First-principles data

PBE gives CsUO6P in P4/nmm a density of 4.37 g/cm³, an energy above competing phases of -40 meV/atom and a cohesive energy of 5.95 eV/atom. HSE06 gives CaKAs in F-43m a volume of 33.1 Å³ per atom. r2SCAN predicts that Ta3C2N in R-3m has an energy above competing phases of 42 meV/atom and a states at Fermi level of 0.27 per eV per atom. r2SCAN predicts that Ag5Pb2O6 in C2/m has a magnetic moment of 0.08 μB per atom.